Calculated properties

- vacancy-ordered double perovskite Rb2PtBr6 (Fm-3m): r²SCAN+rVV10 density 5.07 g/cm³, energy above competing phases -129 meV/atom, cohesive energy 3.04 eV/atom
- K$_{2}$CoCuH$_{6}$ (Fm$\bar{3}$m): r2SCAN density 3.41 g/cm³, cohesive energy 2.49 eV/atom
- Mo3Se2S4 (Amm2): r2SCAN density 4.76 g/cm³, energy above competing phases 12 meV/atom, cohesive energy 4.64 eV/atom
- Cs$_{2}$Sn$_{2}$O$_{3}$ (Pm$\bar{3}$m), no spin: r²SCAN+rVV10 density 5.11 g/cm³, cohesive energy 4.03 eV/atom; vs measured: Cs2Sn2O3 (orthorhombic, Pnma): density 4.84 g/cm³
- HfCuSiP (P4/nmm): r2SCAN density 8.39 g/cm³, energy above competing phases 35 meV/atom, cohesive energy 5.29 eV/atom, states at Fermi level 0.14 per eV per atom
- V$_{2}$GaAl$_{5}$ (P$\bar{4}$m2): r2SCAN density 4.43 g/cm³, energy above competing phases 0 meV/atom, cohesive energy 4.09 eV/atom, states at Fermi level 0.18 per eV per atom
- NdPaO$_{4}$ (I4$_{1}$/amd): r2SCAN density 8.91 g/cm³, energy above competing phases 23 meV/atom
- In$_{2}$AsSeI (Pmn2$_{1}$): r²SCAN+rVV10 density 5.26 g/cm³, energy above competing phases 8 meV/atom, cohesive energy 3.03 eV/atom
- GdBiS3 (R3c): r²SCAN+rVV10 density 5.78 g/cm³, energy above competing phases 60 meV/atom, cohesive energy 4.58 eV/atom
- Li$_{2}$TlInO$_{4}$ (I$\bar{4}$m2): r2SCAN density 7.18 g/cm³, cohesive energy 3.96 eV/atom
- Na$_{2}$Li$_{2}$CaP$_{2}$ (R$\bar{3}$m): r2SCAN density 1.97 g/cm³, energy above competing phases 26 meV/atom, cohesive energy 2.84 eV/atom
- ZrNBr (Pmmn): r²SCAN+D4 density 4.69 g/cm³, energy above competing phases 33 meV/atom